Computed values

| Compound | System | Method | Remark | Result |
|---|---|---|---|---|
| non-crystalline SiCN hydrogenated to 39 at.% H (cell formula Si36N22C28H54) | reaction Si-N + CH3OH → Si-OCH3 + H-N of one molecule with one Si-N bond, at one 1.77 Å bond picked as typical, with the attacked Si bonded to 1 N and 3 C, and the leaving N to 3 Si at angles of 113° and 119° to the bond, at the transition state | r2SCAN+rVV10 | the glass is a bond-switching model | Bader charge of the attacked Si 2.78 e; Bader charge of the leaving N -2.16 e; Bader charge of the molecule's O -1.29 e; Bader charge of the transferred H 0.57 e |
| porous organosilicate glass (SiCOH) with two methyl groups to three Si (modelled as Si27C18O45H54) | reaction Si-O + H2O → Si-OH + H-O of one molecule with one Si-O bond, at one 1.62 Å bond picked as typical, with the attacked Si bonded to 3 O and 1 C, and the leaving O to 2 Si at an angle of 141° to the bond, at the transition state | r2SCAN+rVV10 | the glass is a bond-switching model | Bader charge of the attacked Si 3.15 e; Bader charge of the leaving O -1.54 e; Bader charge of the molecule's O -1.38 e; Bader charge of the transferred H 0.66 e |
| amorphous SiOCN with 11 at.% H (Si40O40N18C10H14 model) | reaction Si-C + H2O → Si-OH + H-C of one molecule with one Si-C bond, at one 1.86 Å bond picked as typical, with the attacked Si bonded to 2 O, 1 N and 1 C, and the leaving C to 2 H and 2 Si at angles of 109°, 110° and 112° to the bond, before the molecule comes | r2SCAN+rVV10 | the glass is a bond-switching model | Bader charge of the attacked Si 3.12 e; Bader charge of the leaving C -1.48 e |
| a-SiO2 | reaction Si-O + HCl → Si-Cl + H-O of one molecule with one Si-O bond, at one 1.62 Å bond picked as typical, with the attacked Si bonded to 4 O, and the leaving O to 2 Si at an angle of 140° to the bond, before the molecule comes | r2SCAN+rVV10 | a learned potential made the glass | Bader charge of the attacked Si 3.27 e; Bader charge of the leaving O -1.63 e |
| hydrogenated amorphous silicon nitride (SiN:H) with 20% H (modelled as Si44N62H26) | reaction Si-H + H2 → Si-H + H2 of one molecule with one Si-H bond, at one 1.48 Å bond picked for a low transition state, with the attacked Si bonded to 1 H and 3 N, and the leaving H to 1 Si, at the transition state | r2SCAN+rVV10 | the glass is a bond-switching model; other bonds change too | Bader charge of the attacked Si 3.03 e; Bader charge of the leaving H -0.33 e; Bader charge of the molecule's attacking H -0.57 e; Bader charge of the transferred H 0.15 e |
| a-Al2SiO5 | reaction Si-O + NH3 → Si-NH2 + H-O of one molecule with one Si-O bond, at one 1.61 Å bond picked as typical, with the attacked Si bonded to 4 O, and the leaving O to 1 Si and 1 Al at an angle of 150° to the bond, in the product | r2SCAN+rVV10 | a learned potential made the glass; other bonds change too; the attacked bond doesn't fully break | Bader charge of the attacked Si 3.23 e; Bader charge of the leaving O -1.54 e; Bader charge of the molecule's N -1.62 e; Bader charge of the transferred H 0.67 e |
| organosilicate glass (SiCOH) with CH2 as a quarter of its bridges (modelled as Si32C16O48H32) | reaction Si-O + H2O → Si-OH + H-O of one molecule with one Si-O bond, at one 1.63 Å bond picked as typical, with the attacked Si bonded to 2 O and 2 C, and the leaving O to 2 Si at an angle of 145° to the bond, at the transition state | r2SCAN+rVV10 | the glass is a bond-switching model | Bader charge of the attacked Si 3.00 e; Bader charge of the leaving O -1.49 e; Bader charge of the molecule's O -1.39 e; Bader charge of the transferred H 0.65 e |
| organosilicate glass (SiCOH) with CH3/Si = 1/3 (Si30C10O55H30 model) | reaction Si-O + NH3 → Si-NH2 + H-O of one molecule with one Si-O bond, at one 1.6 Å bond picked as typical, with the attacked Si bonded to 4 O, and the leaving O to 2 Si at an angle of 153° to the bond, before the molecule comes | r2SCAN+rVV10 | the glass is a bond-switching model | Bader charge of the attacked Si 3.27 e; Bader charge of the leaving O -1.65 e |
| hydrogenated amorphous silicon carbonitride (SiCN:H) with 21% H (modelled as Si46N32C26H28) | reaction Si-H + HF → Si-F + H2 of one molecule with one Si-H bond, at one 1.47 Å bond picked for a low transition state, with the attacked Si bonded to 1 H, 2 N and 1 C, and the leaving H to 1 Si, with the molecule beside it, before it reacts | r2SCAN+rVV10 | the glass is a bond-switching model | Bader charge of the attacked Si 2.88 e; Bader charge of the leaving H -0.67 e; Bader charge of the molecule's F -0.78 e; Bader charge of the transferred H 0.69 e |
| OSG (SiCOH) with one methyl group per Si atom (modeled as Si22C22O33H66) | reaction Si-O + HCl → Si-Cl + H-O of one molecule with one Si-O bond, at one 1.63 Å bond picked as typical, with the attacked Si bonded to 3 O and 1 C, and the leaving O to 2 Si at an angle of 145° to the bond, with the molecule beside it, before it reacts | r2SCAN+rVV10 | the glass is a bond-switching model | Bader charge of the attacked Si 3.16 e; Bader charge of the leaving O -1.64 e; Bader charge of the molecule's Cl -0.42 e; Bader charge of the transferred H 0.39 e |
| a-Si4O5N2 | reaction Si-O + NH3 → Si-NH2 + H-O of one molecule with one Si-O bond, at one 1.61 Å bond picked as typical, with the attacked Si bonded to 3 O and 1 N, and the leaving O to 2 Si at an angle of 131° to the bond, in the product | r2SCAN+rVV10 | a learned potential made the glass; the attacked bond doesn't fully break | Bader charge of the attacked Si 3.20 e; Bader charge of the leaving O -1.48 e; Bader charge of the molecule's N -1.62 e; Bader charge of the transferred H 0.66 e |
| hydrogenated amorphous silicon carbide (SiC:H) with 42% H (modelled as Si40C44H60) | reaction Si-CH3 + HF → Si-F + CH4 of one molecule with one Si-CH3 bond, at one 1.88 Å bond picked as typical, with the attacked Si bonded to 4 C, and the leaving C to 3 H and 1 Si at angles of 106°, 108° and 120° to the bond, before the molecule comes | r2SCAN+rVV10 | the glass is a bond-switching model | Bader charge of the attacked Si 2.78 e; Bader charge of the leaving C -0.73 e |
| PSG with a cation fraction P/(P + Si) of 1/9 (model Si32P4O74) | reaction Si-O + HF → Si-F + H-O of one molecule with one Si-O bond, at one 1.63 Å bond picked for a low transition state, with the attacked Si bonded to 4 O, and the leaving O to 2 Si at an angle of 127° to the bond, with the molecule beside it, before it reacts | r2SCAN+rVV10 | the glass is a bond-switching model | Bader charge of the attacked Si 3.27 e; Bader charge of the leaving O -1.62 e; Bader charge of the molecule's F -0.78 e; Bader charge of the transferred H 0.75 e |
| hydrogenated amorphous Si network (H12Si108) in which 10% of the atoms are H | reaction Si-Si + HF → Si-F + H-Si of one molecule with one Si-Si bond, at one 2.45 Å bond picked for a low transition state, with the attacked Si bonded to 4 Si, and the leaving Si to 4 Si at angles of 102°, 114° and 118° to the bond, before the molecule comes | r2SCAN+rVV10 | a learned potential made the glass | Bader charge of the attacked Si -0.03 e; Bader charge of the leaving Si 0.08 e |
| Si-rich a-SiN:H with 13 at.% H (Si52N56H16 model) | reaction Si-N + HF → Si-F + H-N of one molecule with one Si-N bond, at one 1.75 Å bond picked for a low transition state, with the attacked Si bonded to 3 N and 1 Si, and the leaving N to 3 Si at angles of 113° and 116° to the bond, at the transition state | r2SCAN+rVV10 | the glass is a bond-switching model; the attacked bond doesn't fully break | Bader charge of the attacked Si 2.19 e; Bader charge of the leaving N -2.20 e; Bader charge of the molecule's F -0.78 e; Bader charge of the transferred H 0.60 e |
| amorphous SiO2 with one OH group per six Si atoms (Si36O75H6 model) | reaction Si-O + H2O → Si-OH + H-O of one molecule with one Si-O bond, at one 1.63 Å bond picked for a low transition state, with the attacked Si bonded to 4 O, and the leaving O to 2 Si at an angle of 138° to the bond, before the molecule comes | r2SCAN+rVV10 | the glass is a bond-switching model | Bader charge of the attacked Si 3.26 e; Bader charge of the leaving O -1.63 e |
| amorphous Si42C10O64 cell representing H-free SiOC with 9 at.% C | reaction Si-C + H2 → Si-H + H-C of one molecule with one Si-C bond, at one 1.92 Å bond picked as typical, with the attacked Si bonded to 2 O and 2 C, and the leaving C to 4 Si at angles of 100°, 110° and 113° to the bond, with the molecule beside it, before it reacts | r2SCAN+rVV10 | the glass is a bond-switching model | Bader charge of the attacked Si 2.99 e; Bader charge of the leaving C -2.63 e; Bader charge of the molecule's attacking H -0.11 e; Bader charge of the transferred H 0.06 e |
| a-Hf2Si2O5N2 | reaction Si-O + H2O → Si-OH + H-O of one molecule with one Si-O bond, at one 1.64 Å bond picked for a low transition state, with the attacked Si bonded to 3 O and 1 N, and the leaving O to 1 Si and 2 Hf at angles of 90° and 138° to the bond, before the molecule comes | r2SCAN+rVV10 | a learned potential made the glass | Bader charge of the attacked Si 3.18 e; Bader charge of the leaving O -1.52 e |
| a-Si3N4 | reaction Si-N + NH3 → Si-NH2 + H-N of one molecule with one Si-N bond, at one 1.74 Å bond picked as typical, with the attacked Si bonded to 4 N, and the leaving N to 3 Si at angles of 109° and 130° to the bond, before the molecule comes | r2SCAN+rVV10 | a learned potential made the glass | Bader charge of the attacked Si 3.10 e; Bader charge of the leaving N -2.32 e |
| a-Zn2SiO4 | reaction Si-O + H2O → Si-OH + H-O of one molecule with one Si-O bond, at one 1.66 Å bond picked as typical, with the attacked Si bonded to 4 O, and the leaving O to 2 Si and 1 Zn at angles of 120° and 121° to the bond, with the molecule beside it, before it reacts | r2SCAN+rVV10 | a learned potential made the glass; other bonds change too | Bader charge of the attacked Si 3.22 e; Bader charge of the leaving O -1.64 e; Bader charge of the molecule's O -1.32 e; Bader charge of the transferred H 0.66 e |